formula, space group, case, method, strain perpendicular to the (001) plane [%]
Sr2TiCrO6, #123, (001)-plane biaxial strain: -0.75%, PBE, 0.557
Cs2BaSnI6, #83, (001)-plane biaxial strain: +1%, PBEsol, -0.370
HfZrGe2O8, #82, (001)-plane biaxial strain: +3%, PBE, -2.422
WMoO6, #129, (001)-plane biaxial strain: -0.5%, r2SCAN, 0.552